Computed values

Task: estimate the r2SCAN result for half-Heusler LiMgBi (F-43m) (temperature: 300).
Answer: max. principal κ<sub>L</sub> (300 K, BTE, r2SCAN) 7.14 W m⁻¹ K⁻¹, lattice thermal conductivity along the least conductive direction at 300 K (BTE, r2SCAN) 7.14 W m⁻¹ K⁻¹, highest-to-lowest directional ratio of lattice thermal conductivity κ<sub>l</sub> at 300 K obtained by solving the BTE with r2SCAN force constants 1.00, r2SCAN-BTE orientationally averaged lattice thermal conductivity at 300 K in the isotopically pure limit 7.19 W m⁻¹ K⁻¹, ⟨Γ/ω⟩ (phonon BTE, r2SCAN, 300 K) 2.3 % and phonon mean free path at 50% cumulative lattice thermal conductivity at 300 K (BTE, r2SCAN) 151.0 nm

Task: estimate the r2SCAN result for NaZnP (P63/mmc).
Answer: max. principal κ<sub>L</sub> (300 K, BTE, r2SCAN) 5.58 W m⁻¹ K⁻¹, phonon mean free path at 50% cumulative lattice thermal conductivity at 300 K (BTE, r2SCAN) 13.7 nm and r2SCAN-BTE orientationally averaged lattice thermal conductivity at 300 K in the isotopically pure limit 4.29 W m⁻¹ K⁻¹

Task: estimate the r2SCAN+rVV10 result for Na4BeAs2 (R-3m) (temperature: 300).
Answer: max. principal κ<sub>L</sub> (300 K, BTE, r2SCAN) 2.47 W m⁻¹ K⁻¹, lattice thermal conductivity along the least conductive direction at 300 K (BTE, r2SCAN) 2.10 W m⁻¹ K⁻¹, highest-to-lowest directional ratio of lattice thermal conductivity κ<sub>l</sub> at 300 K obtained by solving the BTE with r2SCAN force constants 1.18, r2SCAN-BTE orientationally averaged lattice thermal conductivity at 300 K in the isotopically pure limit 2.35 W m⁻¹ K⁻¹, ⟨Γ/ω⟩ (phonon BTE, r2SCAN, 300 K) 3.1 % and phonon mean free path at 50% cumulative lattice thermal conductivity at 300 K (BTE, r2SCAN) 18.3 nm

Task: estimate the r2SCAN result for Na<sub>2</sub>Zn(CO<sub>3</sub>)<sub>2</sub> (R-3, No. 148).
Answer: max. principal κ<sub>L</sub> (300 K, BTE, r2SCAN) 2.73 W m⁻¹ K⁻¹, phonon mean free path at 50% cumulative lattice thermal conductivity at 300 K (BTE, r2SCAN) 8.2 nm and r2SCAN-BTE orientationally averaged lattice thermal conductivity at 300 K in the isotopically pure limit 2.65 W m⁻¹ K⁻¹